Computed values

We ran HISS on a sheet of Hf3S4Se2 (remark: doubtful) and found that its ionisation energy is 7.02 eV.
We ran r²SCAN on titanium at the scandium position (8-fold site) in Sc4PtZn2Ga (R-3m) (site fraction 1/16) and found that its lattice constant a is 4.669 angstrom, its lattice parameter c is 22.90 angstrom, its avg. dopant–NN distance (8 neighbors) is 2.767 angstrom and its ΔV/V (per-atom volumes) is -0.958 %.